Computed values

Q: What does rev-vdW-DF2//r2SCAN+rVV10 give for the ligand transfer F* + AlH(CH3)2 → H* + AlF(CH3)2, which hands H to a top Si atom (originally bonded to 3 O and 1 F) on low-cristobalite SiO2(101) with 4.9 F per nm² (1.63 nm² surface cell) (remark: not checked against measurements)?
A: The adsorption energy of the reactant in the initial state, negative when bound is -0.42 eV, the energy of reaction between the separated reactants and the separated products is -0.57 eV, the E(adsorbed products) − E(separated reactants) is -0.97 eV and the E_des(product) is 0.40 eV.

Q: What does r2SCAN on HSE06 geometries give for a pair made of C at the O position and Sr at the Hf position in monoclinic hafnium oxide (charge -1, spin 1/2, on the O site with 3 Hf at a mean 2.08 Å, about C1 symmetry, nucleus: Hf with 6 O at 2.02 to 2.29 Å and 1 C at 2.25 Å, 2.25 Å from the atom with the most spin) (remark: the isotropic part lacks core polarization)?
A: The isotropic component of the ¹⁷⁷Hf hyperfine tensor is -29.3 MHz and the ¹⁷⁷Hf anisotropic hyperfine parameter b (A∥ = a + 2b) is 0.96 MHz.

Q: What does r2SCAN+rVV10 give for the reaction Si-OH + HBr → Si-Br + H2O of one molecule with one Si-OH bond in SiO2 (amorphous, Si:OH = 6:1, model formula Si36O75H6) (for a single site chosen for its low-energy transition state, bond length 1.61 Å, the Si under attack bound to 4 O and the departing O to 1 H and 1 Si at 125° to that bond) (remark: barely checked against measurements; the glass is a bond-switching model; probably about 0.2 eV too low, to judge by coupled cluster on molecules; the highest of 2 saddles)?
A: The barrier height ΔE‡ relative to the infinitely separated molecule and glass is 0.59 eV and the reaction barrier measured from the molecule's most stable state beside the bond is 0.78 eV.

Task: estimate the r2SCAN meta-GGA result for an K atom occupying an W site in amorphous Ta40W35Si25 (average over sites) (remark: a learned potential made the glass).
Answer: electrons lost by K according to Bader charge analysis 0.42 e, volume of the Bader basin of K 12.8 Å3, K magnetic moment 0 Bohr magnetons and nearest-neighbor distance of K 2.60 Å

Task: estimate the LAK on r2SCAN geometries result for an O atom (bonded to 1 In and 2 Ga; 2.89 Å from the defect) at interstitial H (charge -1; as H on metal; nearest metals Ga at 1.5 Å, In at 2.2 Å, Ga at 2.7 Å, Ga at 3.1 Å and Ga at 3.2 Å) in amorphous ternary oxide containing indium and gallium in a mole ratio of 1 to 5 (remark: such values missed their lab check; a learned potential made the glass; usually not the lowest form at this charge).
Answer: ¹⁷O C_Q 4.87 MHz

Q: What does ωB97M-V//r2SCAN+rVV10 give for the reaction AsH3(g) + Cl* → AsH2* + HCl(g) (exchange with a surface group; the molecule's H atom bonds to the surface group's Cl atom, and the rest of the molecule stays on the surface) at a surface Ga atom at the trench's edge on β2(2×4) GaAs (001) slab with an otherwise bare surface (next to an H-covered As atom, in-plane cell area 2.55 nm²) (remark: not checked against measurements)?
A: The activation energy from the adsorbed state is 2.10 eV, the transition state energy with respect to the isolated reactants is 1.35 eV and the activation energy of the reverse reaction starting from the adsorbed products is 1.28 eV.

Q: What does r2SCAN + T-matrix and Boltzmann transport give for Ni at the Ga position in corundum-type gallium oxide (1 × 10^20 defects per cm^3, each with charge -1 and 2 unpaired electrons, no scattering by free carriers, mean over crystal directions) (remark: this method missed its lab check on dopants that give free carriers; the defect's scattering is probably a little low; leaves out scattering by the defect's spin or reorientation)?
A: The lattice thermal conductivity κL at 200 K is 27.5 W/m-K, the lattice thermal conductivity κL at 400 K is 11.6 W/m-K and the lattice thermal conductivity κL at 600 K is 7.47 W/m-K.

Q: What does r2SCAN meta-GGA give for niobium in Im-3m (pure shear stress on the (110) plane in the [1-10] direction) (remark: past the first instability in r2SCAN)?
A: The stored elastic energy under 22.8% shear deformation is 141.2 meV atom⁻¹ and the stored elastic energy under 24.5% shear deformation is 158.2 meV atom⁻¹.

Q: What does r2SCAN meta-GGA give for a Ga atom (bonded to 4 O; 2.55 Å from the defect) at an O vacancy (charge +2; the missing O was bonded to 2 Ga and 2 Zn; nearest metals Ga at 2.1 Å, Zn at 2.2 Å, Zn at 2.5 Å, Ga at 2.6 Å and Ga at 3.4 Å) in a-In–Ga–Zn–O with cation ratio In:Ga:Zn = 1:2:1 (remark: such values missed their lab check; a learned potential made the glass)?
A: The gallium-71 quadrupolar coupling C_Q is -15.9 MHz and the electric field gradient asymmetry parameter is 0.77.

Q: What does TASK on r2SCAN+rVV10 geometries give for Os-substituted 2H-WS2 (P63/mmc, 4.17% of W replaced, N_Os = 7.7×10²⁰ cm⁻³) (no SOC, bulk layered, periodic neutral dopants at the undoped r2SCAN+rVV10 lattice constants, mm2 site) (remark: not checked against measurements; one dopant per cell can't show mixed charge states)?
A: The host-band free-carrier density normalised to the dopant density is 0.00.

Q: What does RPBE give for an ordered alloy with zinc at a site fraction x = 1/16 on the germanium sublattice of germanium in Fd-3m (charge-neutral Ge15Zn cell with F-43m symmetry, under [111] uniaxial tensile stress, remaining stresses zero)?
A: The true tensile stress at 15% strain is 9.84 GPa, the true tensile stress at 17.5% strain is 10.2 GPa, the true tensile stress at 20% strain is 10.0 GPa and the true tensile stress at 22.5% strain is 9.72 GPa.

Task: estimate the ωB97M-V/SMD//B3LYP-D4 result for the intermediate in the aqueous oxidation of the Si-Si bond of SiF3-Si(SiH3)2GeH3 (a cluster model of SiGe) by H2O2 (3 further explicit waters, etchant at 1 mol/L, multistep oxidation; at this point: adduct).
Answer: WBI of the Si–Si bond to the leaving group 0.83, IAO charge on the central Si atom 1.69 e, intrinsic atomic orbital (IAO) charge of the departing silicon -0.24 e and Wiberg bond index of the newly formed Si–O bond 0.52

Q: What does r2SCAN meta-GGA give for Se on O's site in monoclinic ZrO2 in P21/c (on the O site with 3 Zr neighbours at a mean 2.09 Å, net spin 0 μB at charge +4 and 1 μB at charge +3, in a metastable form at charge +4) (remark: it has rearranged away from the named sites; one charge is never the lowest (negative U); the host also self-traps holes; such barriers missed their lab check, and real ones can be far lower)?
A: The classical barrier to hole trapping by the defect in charge state +3, from configuration-coordinate curves is 0.07 eV and the hole capture barrier from Marcus theory (initial charge state +3) is 0.03 eV.

Q: What does PBE0-D3(BJ) on r2SCAN+rVV10 geometries give for the reaction La-O + HCl → La-Cl + H-O of one molecule with one La-O bond in glassy La2Hf2O7 (at a representative 2.55 Å La–O bond, with the attacked La coordinated by 8 O, and the leaving O by 1 Hf and 3 La at 101°, 111° and 115° to that bond) (remark: the same calculation in r2SCAN+rVV10 missed its lab check on reaction energies; a learned potential made the glass; other bonds change too; the search is unsure in glasses with a metal; the molecule falls apart with no barrier; the attacked bond doesn't fully break; includes a lasting rearrangement of the glass)?
A: The ΔEr with respect to the isolated gas molecule and the empty glass host (exothermic if < 0) is -0.26 eV.

Q: What does r2SCAN meta-GGA give for Mg on Si's site at the C core of the Lomer edge dislocation in SiC in F-43m (Burgers vector 1/2⟨110⟩, line along ⟨110⟩, glide plane (001), core structure: 5/7 ring, one defect per 12.3 Å of line) (remark: not checked against measurements; the crystal between the cell's cores is strongly sheared)?
A: The charge transition level ε(-1/-2) at the dislocation core, relative to the bulk VBM is 0.87 eV, the charge transition level ε(+1/0) in the bulk, relative to the VBM is 0.21 eV, the charge transition level ε(0/-1) in the bulk, relative to the VBM is 0.53 eV and the charge transition level ε(-1/-2) in the bulk, relative to the VBM is 1.00 eV.

Task: estimate the HISS result for Hg on Al's site in α-Al2O3 in R-3c (net spin 1 μB at charge -2 and 0 μB at charge -3) (remark: such values missed their lab check).
Answer: vertical photoionization energy for electron emission from charge state -3 2.73 eV and vertical emission energy for radiative hole capture at charge state -3 6.72 eV

Q: What does r2SCAN molecular dynamics give for one impact of a neutral 25 eV H atom on unsupported monolayer h-BN (normal incidence, aimed 0.1 Å from the highest B atom, on a line passing 0.10 Å from an B at the top and 1.38 Å from an N at the top, slab at 0 K, depths below the host's highest atom, negative above it) (remark: one trajectory, not a mean)?
A: The projectile depth in the 5.7 fs snapshot is -1.29 Å, the projectile depth in the 6.7 fs snapshot is -1.87 Å and the projectile depth in the 7.8 fs snapshot is -2.44 Å.

Task: estimate the r2SCAN+rVV10 on r2SCAN geometries result for one impact of a neutral 50 eV Ar atom on Si3N4(0001) (β phase, NH2 coverage: 6.0 nm⁻², NH coverage: 6.0 nm⁻²) (incident along the normal, aimed at a point 0.1 Å from the highest Si atom, on a line that passes 0.52 Å from H 0.9 Å above the top and 0.98 Å from N at the top, slab at 0 K) (remark: not checked against measurements; a longer run might end differently; one trajectory, not a mean).
Answer: permanent energy change of the relaxed substrate and any sputtered or scattered species at rest, referenced to the unbombarded substrate and free projectile 5.54 eV

Task: estimate the HSE06 on HSE06+D3(BJ) geometries result for a W atom (bonded to 1 H at 1.88 Å and 5 Se at 2.49 to 2.53 Å; bonded to the added H; 3.1 Å into the monolayer WSe2 from the other interface) at a Se vacancy with added 2 H (charge -1; spin moment 1 μB; 2.0 Å into the monolayer WSe2 from the interface) in a stack of HfO2 (amorphous) on WSe2 (monolayer) (remark: one small model of the interface).
Answer: W IAO charge (ground state) 0.33 e

Q: What does r2SCAN on HSE06 geometries give for a pair made of Li at the Al position and Ti at the Al position in wurtzite aluminum nitride (charge +1, spin 1, about C1 symmetry, nucleus: Ti with 4 N at 1.84 to 1.94 Å, part of the defect, 5.0 Å from the atom with the most spin) (remark: transition-metal guests' couplings missed their lab check; the ground state is unsure; in a test radical the isotropic part was over 25% off the all-electron value)?
A: The ⁴⁷Ti isotropic hyperfine coupling constant is -0.43 MHz and the ⁴⁷Ti anisotropic hyperfine coupling b (A∥ = a + 2b) is 0.06 MHz.

Q: What does CCSD(T)//ωB97X-D3(BJ) give for the gas-phase dissociation SnMe3(NMe2) → SnMe3 + NMe2 (remark: not checked against measurements)?
A: The bond dissociation energy at 0 K is 2.83 eV.

Task: estimate the DD-PBE0 on HSE06 geometries result for a pair made of Mn at the Ga position and Si at the Ga position in wurtzite gallium nitride (charge 0, spin 5/2, about Cs symmetry, nucleus: Ga with 4 N at 1.90 to 1.96 Å, 3.19 Å from the atom with the most spin, mean of 2 alike) (remark: the isotropic part lacks core polarization).
Answer: isotropic hf interaction constant a of ⁶⁹Ga 9.29 MHz and b(⁶⁹Ga) (axial hf term, A∥ = a + 2b) 0.60 MHz

Q: What does PBE0-D3(BJ)/SMD//B3LYP-D4 give for the aqueous reaction H2O2 + H16Ge10 (SMILES [GeH2]1[GeH]2[GeH2][GeH]3[GeH2][GeH]1[GeH2][GeH]([GeH2]2)[GeH2]3) → H2O + H16Ge10O (SMILES [O]1[GeH2][GeH]2[GeH2][GeH]3[GeH2][GeH]1[GeH2][GeH]([GeH2]2)[GeH2]3) (undissociated molecules at 1 mol/L in pure water, no explicit solvent) (remark: checked against only a few measurements)?
A: The free energy of reaction ΔGr (T = 25 °C) is -309.8 kJ mol⁻¹.

Q: What does HSE06 hybrid DFT give for a pair made of Hf at the Ge position and P at the Ge position in hexagonal germanium dioxide (charge 0, spin 1/2, about C1 symmetry, nucleus: O with 2 Ge at 1.73 to 1.79 Å, 1.79 Å from the atom with the most spin, the higher in isotropic coupling's size of 2 such) (remark: this charge is never the stable one)?
A: The oxygen-17 hyperfine interaction tensor eigenvalue closest to zero is -116 MHz, the intermediate-magnitude principal value of the ¹⁷O hyperfine tensor is -117 MHz, the oxygen-17 hyperfine interaction tensor eigenvalue farthest from zero is -151 MHz and the core-polarization contribution to the ¹⁷O isotropic hyperfine coupling constant is 6.57 MHz.

Task: estimate the HSE06 hybrid DFT result for F on O's site next to F on O's site in HfZrO4 in Pc (polar orthorhombic phase, Hf and Zr in alternate (001) planes, charge -1, spin 1/2, on the O site with 1 Hf and 2 Zr at a mean 2.11 Å and the O site with 1 Hf and 2 Zr at a mean 2.11 Å, about C1 symmetry, nucleus: Zr with 6 O at 2.09 to 2.55 Å and 1 F at 2.14 Å, 3.31 Å from the atom with the most spin) (remark: hardly checked against measurements for such a metal; this charge is never the stable one; much of the isotropic part may be the PAW potential's error; the isotropic part is numerically unsure by about 3 MHz; the orbital term is left out, and may be large; the isotropic part lacks core polarization).
Answer: ⁹¹Zr isotropic hyperfine coupling constant -30.3 MHz

Q: What does r2SCAN ΔSCF on r2SCAN+rVV10 geometries give for a C atom (bonded to 3 H and O; one of 3 alike) of intact adsorbed Si(nPr)(OMe)3 on clean TiN(100) (surface coverage 0.56 nm⁻²) (remark: not checked against measurements)?
A: The initial-state part of the C 1s shift (relative to C bonded to 3 H and O in gaseous Si(nPr)(OMe)3, a mean over 3 such atoms, after adding the adsorbate-free surface's work function) is 0.22 eV.

Task: estimate the HSE06 hybrid DFT result for F on O's site in amorphous Ga-Zn oxide (Ga:Zn = 2:1) (at an O site originally bonded to Ga at 1.84 Å, Ga at 1.88 Å, Zn at 1.96 Å, Fermi level at the conduction band minimum, against ½F2 and ½O2) (remark: a learned potential made the glass; not checked against measurements; one site in one model).
Answer: E_form, charge state -1 0.49 eV

Task: estimate the rev-vdW-DF2 result for an ordered monolayer of the phosphonic acid C11H23O3P (R-PO(OH)2 → RPO3H* + ½ H2, R = undec-10-enyl) on bare Au(111) (3.92 molecules per nm², 2 per cell) (remark: this kind of calculation missed its lab check; such changes were mostly too negative; without the herringbone reconstruction).
Answer: ΔΦ -0.62 eV

Task: estimate the r2SCAN meta-GGA result for the In interstitial in niobium disilicide in P6_222 (remark: not checked against measurements; it pushes an atom of Si off its site).
Answer: heat of solution of In from bulk indium 4.68 eV

Task: estimate the optB88-vdW//rev-vdW-DF2 result for N2H4 adsorbed on Mo(110) precovered with 5.3 I per nm² (1.12 nm² cell) (remark: the same calculation in rev-vdW-DF2 missed its lab check on clean surfaces).
Answer: chemisorption or physisorption energy (negative if bound) -1.31 eV and E_ads − E_ads(clean surface), positive if weaker 0.40 eV

Task: estimate the spin-polarized r2SCAN+rVV10 on geometries relaxed without spin result for an MFM capacitor at V = 0 (film: Pca21 ZrO2 (001), both electrodes: TiN (111) with Ti termination) (8 cation planes thick, rock-salt TiN strained to fit the film, abrupt single-domain model, polarization counted from cubic fluorite, with 1 O removed for each outermost cation at its top interface, polarized toward the top interface) (remark: the same calculation in HSE06 missed its lab check; a band edge is near the Fermi level in r2SCAN+rVV10, so carriers may spill into the film; electrons in the film probably pin an interface's barrier; the film became distorted at an interface).
Answer: EC − EF at the interface that the polarisation points away from 0.82 eV, electron barrier Φe at the interface with positive bound polarization charge 0.15 eV, hole barrier Φh at the interface with negative bound polarization charge 3.61 eV and EF − EV at the interface that the polarisation points towards 4.28 eV

Task: estimate the G0W0@ωB97X-D3(BJ)//ωB97X-D3(BJ) result for gaseous Si(SiH3)3 (name: tris(silyl)silicon) (remark: not checked against measurements).
Answer: binding energy of occupied level 1, counted from the highest, with levels of like energy grouped 8.1 eV, binding energy of occupied level 2, counted from the highest, with levels of like energy grouped 10.1 eV, binding energy of occupied level 3, counted from the highest, with levels of like energy grouped 10.3 eV, binding energy of occupied level 4, counted from the highest, with levels of like energy grouped 12.6 eV, binding energy of occupied level 5, counted from the highest, with levels of like energy grouped 12.9 eV and binding energy of occupied level 6, counted from the highest, with levels of like energy grouped 14.6 eV